Computed values

Task: estimate the PBEsol + transition-state theory with r2SCAN vibrations result for HfSi (Pnma) (stoichiometric crystal) (remark: the same calculation in r2SCAN missed its lab check on diffusion in compounds; a lower path may exist).
Answer: diffusion activation energy Q of Hf along [100] for net transport, not tracer diffusion, at 300 °C 6.17 eV, log10 of the mass-transport (non-tracer) diffusion coefficient of Hf along the a axis in cm²/s at 100 °C -83.1, log10 of the mass-transport (non-tracer) diffusion coefficient of Hf along the a axis in cm²/s at 300 °C -54.0 and log10 of the mass-transport (non-tracer) diffusion coefficient of Hf along the a axis in cm²/s at 400 °C -45.9